{"compound": "La3Sn4", "space_group": "#63", "system": "r2SCAN structure, axes a < b < c", "method": "r2SCAN+SOC + Boltzmann transport with a constant mean free path", "remark": "the same calculation in r2SCAN missed its lab check", "ordinary weak-field Hall coefficient at 295 K (negative if electron-like) (field along a) [×10⁻¹⁰ m³/C]": 2.17, "ordinary weak-field Hall coefficient at 295 K (negative if electron-like) (field along b) [×10⁻¹⁰ m³/C]": 16.3, "ordinary weak-field Hall coefficient at 295 K (negative if electron-like) (field along c) [×10⁻¹⁰ m³/C]": 11.5, "ordinary weak-field Hall coefficient at 295 K (negative if electron-like) (averaged over directions) [×10⁻¹⁰ m³/C]": 9.97}
{"compound": "Ni2GeP", "space_group": "#57", "system": "r2SCAN structure, axes c < b < a", "method": "r2SCAN+SOC + Boltzmann transport with a constant mean free path", "remark": "the same calculation in r2SCAN missed its lab check", "ordinary weak-field Hall coefficient at 295 K (negative if electron-like) (field along a) [×10⁻¹⁰ m³/C]": 1.38, "ordinary weak-field Hall coefficient at 295 K (negative if electron-like) (field along b) [×10⁻¹⁰ m³/C]": 0.570, "ordinary weak-field Hall coefficient at 295 K (negative if electron-like) (field along c) [×10⁻¹⁰ m³/C]": -1.43, "ordinary weak-field Hall coefficient at 295 K (negative if electron-like) (averaged over directions) [×10⁻¹⁰ m³/C]": 0.175}
{"compound": "LiSrGe2", "space_group": "#62", "system": "r2SCAN structure, axes b < a < c", "method": "LAK + Boltzmann transport with a constant relaxation time", "remark": "the same calculation in r2SCAN missed its lab check on Hall coefficients for a constant mean free path; a component's sign depends on the scattering that is assumed; so anisotropic that a polycrystal's value can lie far from the mean", "ordinary weak-field Hall coefficient at 295 K (negative if electron-like) (field along a) [×10⁻¹⁰ m³/C]": -0.448, "ordinary weak-field Hall coefficient at 295 K (negative if electron-like) (field along b) [×10⁻¹⁰ m³/C]": -4.07, "ordinary weak-field Hall coefficient at 295 K (negative if electron-like) (field along c) [×10⁻¹⁰ m³/C]": 2.46, "ordinary weak-field Hall coefficient at 295 K (negative if electron-like) (averaged over directions) [×10⁻¹⁰ m³/C]": -0.687}
{"compound": "Pd5CdSe", "space_group": "#123", "system": "r2SCAN structure", "method": "PBEsol + Boltzmann transport with a constant relaxation time", "remark": "the same calculation in r2SCAN missed its lab check on Hall coefficients for a constant mean free path; a component's sign depends on the scattering that is assumed", "ordinary weak-field Hall coefficient at 295 K (negative if electron-like) (field along a) [×10⁻¹⁰ m³/C]": 7.55, "ordinary weak-field Hall coefficient at 295 K (negative if electron-like) (field along c) [×10⁻¹⁰ m³/C]": 1.64, "ordinary weak-field Hall coefficient at 295 K (negative if electron-like) (averaged over directions) [×10⁻¹⁰ m³/C]": 5.58}
{"compound": "BaCd11", "space_group": "#141", "system": "r2SCAN structure", "method": "PBEsol + Boltzmann transport with a constant relaxation time", "remark": "the same calculation in r2SCAN missed its lab check on Hall coefficients for a constant mean free path; the mean Hall coefficient's sign depends on the scattering that is assumed", "ordinary weak-field Hall coefficient at 295 K (negative if electron-like) (field along a) [×10⁻¹⁰ m³/C]": -1.39, "ordinary weak-field Hall coefficient at 295 K (negative if electron-like) (field along c) [×10⁻¹⁰ m³/C]": -4.43, "ordinary weak-field Hall coefficient at 295 K (negative if electron-like) (averaged over directions) [×10⁻¹⁰ m³/C]": -2.40}
{"compound": "Pd5Al3", "space_group": "#55", "system": "r2SCAN structure, axes c < a < b", "method": "LAK + Boltzmann transport with a constant mean free path", "remark": "the same calculation in r2SCAN missed its lab check; a component's sign depends on the scattering that is assumed", "ordinary weak-field Hall coefficient at 295 K (negative if electron-like) (field along a) [×10⁻¹⁰ m³/C]": -2.03, "ordinary weak-field Hall coefficient at 295 K (negative if electron-like) (field along b) [×10⁻¹⁰ m³/C]": -5.81, "ordinary weak-field Hall coefficient at 295 K (negative if electron-like) (field along c) [×10⁻¹⁰ m³/C]": -4.05, "ordinary weak-field Hall coefficient at 295 K (negative if electron-like) (averaged over directions) [×10⁻¹⁰ m³/C]": -3.96}
{"compound": "Hf4NiP", "space_group": "P4/mcc", "system": "r2SCAN structure", "method": "LAK + Boltzmann transport with a constant mean free path", "remark": "the same calculation in r2SCAN missed its lab check; a component's sign depends on the scattering that is assumed", "ordinary weak-field Hall coefficient at 295 K (negative if electron-like) (field along a) [×10⁻¹⁰ m³/C]": -1.00, "ordinary weak-field Hall coefficient at 295 K (negative if electron-like) (field along c) [×10⁻¹⁰ m³/C]": -7.68, "ordinary weak-field Hall coefficient at 295 K (negative if electron-like) (averaged over directions) [×10⁻¹⁰ m³/C]": -3.23}
{"compound": "RuAl6", "space_group": "#63", "system": "r2SCAN structure, axes b < a < c", "method": "PBEsol + Boltzmann transport with a constant relaxation time", "remark": "the same calculation in r2SCAN missed its lab check on Hall coefficients for a constant mean free path; a component's sign depends on the scattering that is assumed; so anisotropic that a polycrystal's value can lie far from the mean", "ordinary weak-field Hall coefficient at 295 K (negative if electron-like) (field along a) [×10⁻¹⁰ m³/C]": 0.331, "ordinary weak-field Hall coefficient at 295 K (negative if electron-like) (field along b) [×10⁻¹⁰ m³/C]": 9.82, "ordinary weak-field Hall coefficient at 295 K (negative if electron-like) (field along c) [×10⁻¹⁰ m³/C]": 18.9, "ordinary weak-field Hall coefficient at 295 K (negative if electron-like) (averaged over directions) [×10⁻¹⁰ m³/C]": 9.68}
{"compound": "Li2PdH2", "space_group": "#139", "system": "r2SCAN structure", "method": "r2SCAN + Boltzmann transport with a constant relaxation time", "remark": "this method missed its lab check on Hall coefficients for a constant mean free path; so anisotropic that a polycrystal's value can lie far from the mean", "ordinary weak-field Hall coefficient at 295 K (negative if electron-like) (field along a) [×10⁻¹⁰ m³/C]": -4.33, "ordinary weak-field Hall coefficient at 295 K (negative if electron-like) (field along c) [×10⁻¹⁰ m³/C]": -5.98, "ordinary weak-field Hall coefficient at 295 K (negative if electron-like) (averaged over directions) [×10⁻¹⁰ m³/C]": -4.88}
{"compound": "LaNi2Al3", "space_group": "Cmcm", "system": "r2SCAN structure, axes c < b < a", "method": "HSE06 + Boltzmann transport with a constant relaxation time", "remark": "the same calculation in r2SCAN missed its lab check on Hall coefficients for a constant mean free path; the mean Hall coefficient's sign depends on the scattering that is assumed", "ordinary weak-field Hall coefficient at 295 K (negative if electron-like) (field along a) [×10⁻¹⁰ m³/C]": 4.67, "ordinary weak-field Hall coefficient at 295 K (negative if electron-like) (field along b) [×10⁻¹⁰ m³/C]": 3.46, "ordinary weak-field Hall coefficient at 295 K (negative if electron-like) (field along c) [×10⁻¹⁰ m³/C]": -5.16, "ordinary weak-field Hall coefficient at 295 K (negative if electron-like) (averaged over directions) [×10⁻¹⁰ m³/C]": 0.989}
{"compound": "Ni2Zn3Ge", "space_group": "#227", "system": "r2SCAN structure", "method": "PBEsol + Boltzmann transport with a constant mean free path", "remark": "the same calculation in r2SCAN missed its lab check", "ordinary weak-field Hall coefficient at 295 K (negative if electron-like) [×10⁻¹⁰ m³/C]": 2.21}
{"compound": "WC-type MoC", "system": "r2SCAN structure", "method": "r2SCAN + Boltzmann transport with a constant relaxation time", "remark": "this method missed its lab check on Hall coefficients for a constant mean free path", "ordinary weak-field Hall coefficient at 295 K (negative if electron-like) (field along a) [×10⁻¹⁰ m³/C]": 5.74, "ordinary weak-field Hall coefficient at 295 K (negative if electron-like) (field along c) [×10⁻¹⁰ m³/C]": 8.10, "ordinary weak-field Hall coefficient at 295 K (negative if electron-like) (averaged over directions) [×10⁻¹⁰ m³/C]": 6.52}
{"compound": "silver subfluoride (Ag2F)", "method": "PBEsol + Boltzmann transport with electron-phonon scattering", "remark": "the same calculation in r2SCAN missed its lab check on Hall coefficients for a constant mean free path; so anisotropic that a polycrystal's value can lie far from the mean", "ordinary weak-field Hall coefficient at 295 K (negative if electron-like) (field along a) [×10⁻¹⁰ m³/C]": -5.73, "ordinary weak-field Hall coefficient at 295 K (negative if electron-like) (field along c) [×10⁻¹⁰ m³/C]": -2.40, "ordinary weak-field Hall coefficient at 295 K (negative if electron-like) (averaged over directions) [×10⁻¹⁰ m³/C]": -4.62, "phonon-limited Hall mobility at 295 K (from the means over directions) [cm²/(V s)]": 34}
{"compound": "RhHg2", "space_group": "#123", "system": "r2SCAN structure", "method": "r2SCAN + Boltzmann transport with a constant mean free path", "remark": "this method missed its lab check; a component's sign depends on the scattering that is assumed", "ordinary weak-field Hall coefficient at 295 K (negative if electron-like) (field along a) [×10⁻¹⁰ m³/C]": -2.77, "ordinary weak-field Hall coefficient at 295 K (negative if electron-like) (field along c) [×10⁻¹⁰ m³/C]": 0.559, "ordinary weak-field Hall coefficient at 295 K (negative if electron-like) (averaged over directions) [×10⁻¹⁰ m³/C]": -1.66}
{"compound": "Ba3Ir4Ge16", "space_group": "#139", "system": "r2SCAN structure", "method": "HSE06 + Boltzmann transport with a constant relaxation time", "remark": "the same calculation in r2SCAN missed its lab check on Hall coefficients for a constant mean free path; a component's sign depends on the scattering that is assumed", "ordinary weak-field Hall coefficient at 295 K (negative if electron-like) (field along a) [×10⁻¹⁰ m³/C]": 3.12, "ordinary weak-field Hall coefficient at 295 K (negative if electron-like) (field along c) [×10⁻¹⁰ m³/C]": 0.466, "ordinary weak-field Hall coefficient at 295 K (negative if electron-like) (averaged over directions) [×10⁻¹⁰ m³/C]": 2.24}
{"compound": "V8N", "space_group": "P42/mnm", "system": "r2SCAN structure", "method": "PBEsol + Boltzmann transport with a constant mean free path", "remark": "the same calculation in r2SCAN missed its lab check; so anisotropic that a polycrystal's value can lie far from the mean", "ordinary weak-field Hall coefficient at 295 K (negative if electron-like) (field along a) [×10⁻¹⁰ m³/C]": 1.54, "ordinary weak-field Hall coefficient at 295 K (negative if electron-like) (field along c) [×10⁻¹⁰ m³/C]": 2.78, "ordinary weak-field Hall coefficient at 295 K (negative if electron-like) (averaged over directions) [×10⁻¹⁰ m³/C]": 1.95}
{"compound": "Ca2N", "space_group": "#166", "system": "r2SCAN structure", "method": "r2SCAN + Boltzmann transport with a constant relaxation time", "remark": "this method missed its lab check on Hall coefficients for a constant mean free path; without dispersion, so weakly bound layers or chains may lie too far apart; so anisotropic that a polycrystal's value can lie far from the mean", "ordinary weak-field Hall coefficient at 295 K (negative if electron-like) (field along a) [×10⁻¹⁰ m³/C]": -8.11, "ordinary weak-field Hall coefficient at 295 K (negative if electron-like) (field along c) [×10⁻¹⁰ m³/C]": -4.60, "ordinary weak-field Hall coefficient at 295 K (negative if electron-like) (averaged over directions) [×10⁻¹⁰ m³/C]": -6.94}
{"compound": "LuNiC2", "space_group": "#38", "system": "r2SCAN structure, axes a < b < c", "method": "HSE06 + Boltzmann transport with a constant mean free path", "remark": "the same calculation in r2SCAN missed its lab check; the lattice has imaginary phonons at 295 K in one or more functionals; a component's sign depends on the scattering that is assumed; so anisotropic that a polycrystal's value can lie far from the mean", "ordinary weak-field Hall coefficient at 295 K (negative if electron-like) (field along a) [×10⁻¹⁰ m³/C]": 39.8, "ordinary weak-field Hall coefficient at 295 K (negative if electron-like) (field along b) [×10⁻¹⁰ m³/C]": -2.97, "ordinary weak-field Hall coefficient at 295 K (negative if electron-like) (field along c) [×10⁻¹⁰ m³/C]": -1.01, "ordinary weak-field Hall coefficient at 295 K (negative if electron-like) (averaged over directions) [×10⁻¹⁰ m³/C]": 11.9}
{"compound": "Pt5Ga3", "space_group": "#65", "system": "r2SCAN structure, axes c < a < b", "method": "PBEsol + Boltzmann transport with a constant mean free path", "remark": "the same calculation in r2SCAN missed its lab check; the lattice has imaginary phonons at 295 K in one or more functionals; so anisotropic that a polycrystal's value can lie far from the mean", "ordinary weak-field Hall coefficient at 295 K (negative if electron-like) (field along a) [×10⁻¹⁰ m³/C]": -3.65, "ordinary weak-field Hall coefficient at 295 K (negative if electron-like) (field along b) [×10⁻¹⁰ m³/C]": -2.94, "ordinary weak-field Hall coefficient at 295 K (negative if electron-like) (field along c) [×10⁻¹⁰ m³/C]": -2.12, "ordinary weak-field Hall coefficient at 295 K (negative if electron-like) (averaged over directions) [×10⁻¹⁰ m³/C]": -2.90}
{"compound": "TiP-type ZrAs", "space_group": "#194", "system": "r2SCAN structure", "method": "HSE06 + Boltzmann transport with a constant mean free path", "remark": "the same calculation in r2SCAN missed its lab check", "ordinary weak-field Hall coefficient at 295 K (negative if electron-like) (field along a) [×10⁻¹⁰ m³/C]": -13.2, "ordinary weak-field Hall coefficient at 295 K (negative if electron-like) (field along c) [×10⁻¹⁰ m³/C]": -8.40, "ordinary weak-field Hall coefficient at 295 K (negative if electron-like) (averaged over directions) [×10⁻¹⁰ m³/C]": -11.6}
{"compound": "Hf2GaSb3", "space_group": "#115", "system": "r2SCAN structure", "method": "LAK + Boltzmann transport with a constant relaxation time", "remark": "the same calculation in r2SCAN missed its lab check on Hall coefficients for a constant mean free path; the mean Hall coefficient's sign depends on the scattering that is assumed; so anisotropic that a polycrystal's value can lie far from the mean", "ordinary weak-field Hall coefficient at 295 K (negative if electron-like) (field along a) [×10⁻¹⁰ m³/C]": -4.57, "ordinary weak-field Hall coefficient at 295 K (negative if electron-like) (field along c) [×10⁻¹⁰ m³/C]": -0.635, "ordinary weak-field Hall coefficient at 295 K (negative if electron-like) (averaged over directions) [×10⁻¹⁰ m³/C]": -3.26}
{"compound": "ThCr2Si2-type BaRh2As2", "space_group": "#139", "system": "r2SCAN structure", "method": "r2SCAN+SOC + Boltzmann transport with a constant mean free path", "remark": "the same calculation in r2SCAN missed its lab check; the mean Hall coefficient's sign depends on the scattering that is assumed", "ordinary weak-field Hall coefficient at 295 K (negative if electron-like) (field along a) [×10⁻¹⁰ m³/C]": -0.451, "ordinary weak-field Hall coefficient at 295 K (negative if electron-like) (field along c) [×10⁻¹⁰ m³/C]": -0.884, "ordinary weak-field Hall coefficient at 295 K (negative if electron-like) (averaged over directions) [×10⁻¹⁰ m³/C]": -0.596}
{"compound": "Li2Tl", "space_group": "Cmcm", "system": "r2SCAN structure, axes a < c < b", "method": "r2SCAN+SOC + Boltzmann transport with a constant relaxation time", "remark": "the same calculation in r2SCAN missed its lab check on Hall coefficients for a constant mean free path", "ordinary weak-field Hall coefficient at 295 K (negative if electron-like) (field along a) [×10⁻¹⁰ m³/C]": -1.75, "ordinary weak-field Hall coefficient at 295 K (negative if electron-like) (field along b) [×10⁻¹⁰ m³/C]": 0.054, "ordinary weak-field Hall coefficient at 295 K (negative if electron-like) (field along c) [×10⁻¹⁰ m³/C]": 2.03, "ordinary weak-field Hall coefficient at 295 K (negative if electron-like) (averaged over directions) [×10⁻¹⁰ m³/C]": 0.113}
{"compound": "TiOsSi", "space_group": "#46", "system": "r2SCAN structure, axes c < a < b", "method": "r2SCAN + Boltzmann transport with a constant mean free path", "remark": "this method missed its lab check; a component's sign depends on the scattering that is assumed; the bands' parts of the mean Hall coefficient nearly cancel, so unequal scattering could change even its sign; so anisotropic that a polycrystal's value can lie far from the mean", "ordinary weak-field Hall coefficient at 295 K (negative if electron-like) (field along a) [×10⁻¹⁰ m³/C]": 0.452, "ordinary weak-field Hall coefficient at 295 K (negative if electron-like) (field along b) [×10⁻¹⁰ m³/C]": 5.53, "ordinary weak-field Hall coefficient at 295 K (negative if electron-like) (field along c) [×10⁻¹⁰ m³/C]": -9.71, "ordinary weak-field Hall coefficient at 295 K (negative if electron-like) (averaged over directions) [×10⁻¹⁰ m³/C]": -1.25}
{"compound": "Li2AuSn", "space_group": "#216", "system": "r2SCAN structure", "method": "r2SCAN+SOC + Boltzmann transport with a constant mean free path", "remark": "the same calculation in r2SCAN missed its lab check", "ordinary weak-field Hall coefficient at 295 K (negative if electron-like) [×10⁻¹⁰ m³/C]": 2.49}
{"compound": "LuPtGe", "space_group": "#62", "system": "r2SCAN structure, axes b < a < c", "method": "HSE06 + Boltzmann transport with a constant relaxation time", "remark": "the same calculation in r2SCAN missed its lab check on Hall coefficients for a constant mean free path; so anisotropic that a polycrystal's value can lie far from the mean", "ordinary weak-field Hall coefficient at 295 K (negative if electron-like) (field along a) [×10⁻¹⁰ m³/C]": 7.22, "ordinary weak-field Hall coefficient at 295 K (negative if electron-like) (field along b) [×10⁻¹⁰ m³/C]": 1.73, "ordinary weak-field Hall coefficient at 295 K (negative if electron-like) (field along c) [×10⁻¹⁰ m³/C]": 3.27, "ordinary weak-field Hall coefficient at 295 K (negative if electron-like) (averaged over directions) [×10⁻¹⁰ m³/C]": 4.08}
{"compound": "LuNiAl", "space_group": "#189", "system": "r2SCAN structure", "method": "PBEsol + Boltzmann transport with a constant mean free path", "remark": "the same calculation in r2SCAN missed its lab check; a component's sign depends on the scattering that is assumed; so anisotropic that a polycrystal's value can lie far from the mean", "ordinary weak-field Hall coefficient at 295 K (negative if electron-like) (field along a) [×10⁻¹⁰ m³/C]": 1.52, "ordinary weak-field Hall coefficient at 295 K (negative if electron-like) (field along c) [×10⁻¹⁰ m³/C]": 0.807, "ordinary weak-field Hall coefficient at 295 K (negative if electron-like) (averaged over directions) [×10⁻¹⁰ m³/C]": 1.28}
{"compound": "TaH2", "space_group": "#225", "system": "r2SCAN structure", "method": "r2SCAN + Boltzmann transport with a constant mean free path", "remark": "this method missed its lab check", "ordinary weak-field Hall coefficient at 295 K (negative if electron-like) [×10⁻¹⁰ m³/C]": -1.71}
{"compound": "NaAuGe", "space_group": "#44", "system": "r2SCAN structure, axes a < b < c", "method": "LAK + Boltzmann transport with a constant relaxation time", "remark": "the same calculation in r2SCAN missed its lab check on Hall coefficients for a constant mean free path; so anisotropic that a polycrystal's value can lie far from the mean", "ordinary weak-field Hall coefficient at 295 K (negative if electron-like) (field along a) [×10⁻¹⁰ m³/C]": 3.78, "ordinary weak-field Hall coefficient at 295 K (negative if electron-like) (field along b) [×10⁻¹⁰ m³/C]": 2.27, "ordinary weak-field Hall coefficient at 295 K (negative if electron-like) (field along c) [×10⁻¹⁰ m³/C]": 3.74, "ordinary weak-field Hall coefficient at 295 K (negative if electron-like) (averaged over directions) [×10⁻¹⁰ m³/C]": 3.26}
{"compound": "MgGa2", "space_group": "#194", "system": "r2SCAN structure", "method": "HSE06 + Boltzmann transport with a constant mean free path", "remark": "the same calculation in r2SCAN missed its lab check", "ordinary weak-field Hall coefficient at 295 K (negative if electron-like) (field along a) [×10⁻¹⁰ m³/C]": -4.68, "ordinary weak-field Hall coefficient at 295 K (negative if electron-like) (field along c) [×10⁻¹⁰ m³/C]": -3.20, "ordinary weak-field Hall coefficient at 295 K (negative if electron-like) (averaged over directions) [×10⁻¹⁰ m³/C]": -4.18}
{"compound": "Pt5AgP", "space_group": "#123", "system": "r2SCAN structure", "method": "LAK + Boltzmann transport with a constant mean free path", "remark": "the same calculation in r2SCAN missed its lab check; the lattice has imaginary phonons at 295 K in one or more functionals; the mean Hall coefficient's sign depends on the scattering that is assumed", "ordinary weak-field Hall coefficient at 295 K (negative if electron-like) (field along a) [×10⁻¹⁰ m³/C]": 1.01, "ordinary weak-field Hall coefficient at 295 K (negative if electron-like) (field along c) [×10⁻¹⁰ m³/C]": 0.732, "ordinary weak-field Hall coefficient at 295 K (negative if electron-like) (averaged over directions) [×10⁻¹⁰ m³/C]": 0.921}
{"compound": "Mo2SbS2", "space_group": "#11", "system": "r2SCAN structure, axes b < a < c", "method": "r2SCAN+SOC + Boltzmann transport with a constant relaxation time", "remark": "the same calculation in r2SCAN missed its lab check on Hall coefficients for a constant mean free path; so anisotropic that a polycrystal's value can lie far from the mean", "ordinary weak-field Hall coefficient at 295 K (negative if electron-like) (averaged over directions) [×10⁻¹⁰ m³/C]": 1.89}